First-principles data

We ran optB88-vdW//r2SCAN+rVV10 on the reaction Mo(CO)6 → Mo(CO)5* + CO* at a full inhibitor layer of thiophene (bound by thiophene → C4H4S*; 2.7 per nm²) on clean W(110) (1.48 nm² cell) (remark: not checked against measurements; the top may be a constrained point on the way into the layer) and found that its TS energy relative to separated reactants is 0.21 eV and its ΔETS, inhibited minus uninhibited surface, each at its best site is 4.71 eV.

When the reaction O-H* + Ru(PhEt)(Et-chd) → O-Ru(PhEt)(Et-chd·H)* (Ru(PhEt)(Et-chd) = (1-ethyl-1,4-cyclohexadiene)(ethylbenzene)ruthenium) at a full inhibitor layer of trimethoxy(propyl)silane (bound by Si(nPr)(OMe)3 + H* → SiC5H13O2* + CH4O; 2.8 per nm²), less one molecule per cell, on amorphous SiO2 film surface with an areal OH density of 4.1/nm² (1.45 nm² cell) is calculated with optB88-vdW//r2SCAN+rVV10 (remark: not checked against measurements; from a constrained structure, not a true saddle; one patch of a glass that a learned potential made; the slab has a lower form), the TS energy relative to separated reactants is 0.88 eV, the activation energy from the adsorbed state is 2.22 eV and the ΔETS, inhibited minus uninhibited surface, each at its best site is 2.05 eV.

We ran r2SCAN+rVV10 on the reaction N-H* + HfCp(NMe2)3 → N-Hf(C5H5)(NMe2)2* + HNMe2 (HfCp(NMe2)3 = (cyclopentadienyl)tris(dimethylamido)hafnium) at a full inhibitor layer of benzotriazole (bound by benzotriazole + NH2* → C6H4N3* + NH3; 3.4 per nm²), less one molecule per cell, on a-Si3N4 surface bearing 4.3 NH2 groups and 4.3 NH groups per nm² (1.16 nm² cell) (remark: not checked against measurements; its edge-sharing tetrahedra may be unusually reactive; one patch of a glass that a learned potential made; the slab has a lower form) and found that its TS energy relative to separated reactants is 0.64 eV, its activation energy from the adsorbed state is 1.63 eV, its ΔETS, inhibited minus uninhibited surface, each at its best site is 1.12 eV, its reaction energy with the products still adsorbed, referenced to the separated reactants is 0.46 eV and its reaction energy from the separated reactants to the separated products is 0.33 eV.

When the reaction O-H* + MoCl5 → O-MoCl4* + HCl at a full inhibitor layer of (dimethylamino)trimethylsilane (bound by SiMe3(NMe2) + H* → SiC3H9* + C2H7N; 2.7 per nm²) on amorphous Al2O3 with 7.2 OH per nm² (1.11 nm² cell) is calculated with HSE06-D3(BJ)//r2SCAN+rVV10 (remark: not checked against measurements; one patch of a glass that a learned potential made; the slab has a lower form), the TS energy relative to separated reactants is 0.38 eV, the activation energy from the adsorbed state is 1.21 eV, the ΔETS, inhibited minus uninhibited surface, each at its best site is 1.82 eV, the reaction energy with the products still adsorbed, referenced to the separated reactants is -0.06 eV and the reaction energy from the separated reactants to the separated products is -0.57 eV.

When the reaction O-H* + HfCp(NMe2)3 → O-Hf(C5H5)(NMe2)2* + HNMe2 (HfCp(NMe2)3 = (cyclopentadienyl)tris(dimethylamido)hafnium) at a full inhibitor layer of iodoethane (bound by EtI → C2H5* + I*; 1.7 per nm²) on amorphous HfO2 with 6.7 OH per nm² (1.19 nm² cell) is calculated with ωB97M-V//r2SCAN+rVV10 (remark: not checked against measurements; from a constrained structure, not a true saddle; one patch of a glass that a learned potential made), the TS energy relative to separated reactants is -0.37 eV, the activation energy from the adsorbed state is 0.75 eV and the ΔETS, inhibited minus uninhibited surface, each at its best site is 1.43 eV.

When the reaction Ru(EtCp)2 → C14H17Ru* + H* (by C-H scission, on the surface's metal atoms; Ru(EtCp)2 = bis(ethylcyclopentadienyl)ruthenium) at a full inhibitor layer of butanethiol (bound by BuSH → C4H9S* + ½ H2; 5.6 per nm²) on bare TiN(100) surface (1.78 nm² cell) is calculated with r2SCAN+rVV10 (remark: not checked against measurements; from a constrained structure, not a true saddle; the inhibitors move aside, over an unknown barrier; the reference layer relaxed to a lower form), the TS energy relative to separated reactants is 3.79 eV and the ΔETS, inhibited minus uninhibited surface, each at its best site is 3.47 eV.

When the reaction [C4H9S]* + AlCl3 → Cl* + [C4H9S]AlCl2 at a full inhibitor layer of butanethiol (bound by BuSH → C4H9S* + ½ H2; 5.7 per nm²) on bare Ru(0001) (1.57 nm² cell) is calculated with optB88-vdW//r2SCAN+rVV10 (remark: not checked against measurements; the top may be a constrained point on the way into the layer), the TS energy relative to separated reactants is 1.63 eV.

We ran rev-vdW-DF2//r2SCAN+rVV10 on the reaction HfCp(NMe2)3 → C11H22HfN3* + H* (by C-H scission; HfCp(NMe2)3 = (cyclopentadienyl)tris(dimethylamido)hafnium) on clean Cu(111) (0.88 nm² cell) (remark: r2SCAN+rVV10 missed its lab check on barriers) and found that its TS energy relative to separated reactants is -0.34 eV.

We ran PBE0-D3(BJ) on r2SCAN+rVV10 geometries on the reaction Si-O + H2O → Si-OH + H-O of one molecule with one Si-O bond in non-crystalline Al2SiO5 (at one 1.61 Å bond picked for a low product, with the attacked Si bonded to 4 O, and the leaving O to 1 Si and 1 Al at an angle of 113° to the bond) (remark: barely checked against measurements; a learned potential made the glass; other bonds change too; probably about 0.2 eV too low, to judge by coupled cluster on molecules; the search is unsure in glasses with a metal; the highest of 2 saddles; a higher saddle may lie on the way) and found that its transition-state energy relative to the gas-phase molecule and pristine glass is 0.41 eV.

We ran rev-vdW-DF2//r2SCAN+rVV10 on the reaction Mo(CO)6 → Mo(CO)5* + CO* at a full inhibitor layer of 1,3-dimethylimidazol-2-ylidene (bound by IMe → C5H7N2* + ½ H2; 2.6 per nm²), less one molecule per cell, on clean Mo(110) (1.54 nm² cell) (remark: not checked against measurements; from a constrained structure, not a true saddle) and found that its TS energy relative to separated reactants is -4.28 eV and its ΔETS, inhibited minus uninhibited surface, each at its best site is 0.34 eV.